GaAs(100)-(2×2), ending in As dimers with one H each, etch step *AsH + HF(g) → F (on 2 Ga) + *AsH-H (HF splitting its H-F bond), 1.28 nm² cell by r2SCAN+rVV10 → arsenic-hydrogen distance in the transition-state geometry, for the bond that forms 1.74 Å, F-H separation at the saddle point (bond broken in the reaction) 1.15 Å, lower bound for the TS imaginary mode (magnitude) 291 cm^-1